Calculations on germanium (100) surface, initially bare with p(2×2) buckled dimers, after adsorption of 3.1 × 10¹⁴ HBr molecules/cm² (1.28 nm² supercell) with r2SCAN+rVV10 (remark: from a provisional projection) yield an initial-state average ICOHP of the back bonds to Ge left unbroken, for surface Ge that gains 1 added Br neighbours of -4.59 eV and a mean ICOHP of the intact Ge–Ge back bonds after modification, for surface Ge bonded to 1 added Br of -5.03 eV. Calculations on Si0.5Ge0.5(100)-(2×1) precovered with 1 ML H (one per dimer atom), after adsorptive uptake of 13.1 O/nm² (1.23 nm² supercell) with r2SCAN+rVV10 (remark: a rebuilt layer, which a real surface needn't reach; from a provisional projection; one random arrangement of the alloy) yield a mean ICOHP in the unmodified structure for the back bonds to Ge that remain intact when surface Si binds 3 added O and is lifted of -5.27 eV and a mean post-modification ICOHP of the unbroken back bonds to germanium for a lifted surface silicon atom bonded to 3 of the added oxygen atoms of -5.62 eV.